Within HSE06, a (110)-oriented TiAu$_{2}$Cu surface [P4/mmm] (film thickness 4.2 Å) (remark: doubtful) is found to have a total magnetic moment per atom of 0.35 Bohr magnetons per atom.

Mg3MnSn2Br18 [P-1] was studied in r2SCAN, where its formation energy per atom equals -1.15 eV/atom.